Calculated properties

## F-43m AlAs(110) on R-3m CaGa2As2(11-20)
r2SCAN+rVV10 results
work of separation W$_{sep}$: 0.958 J m-2
shortest nearest-neighbour distance across the interface: 2.44 Å
interface dipole potential: 0.780 eV

## Fm-3m Au(111) on C2/c Bi2Ti4O11(20-1), fit 2
r2SCAN+rVV10 results
remark: this method failed a lab check: work of separation
work of separation W$_{sep}$: 0.541 J m-2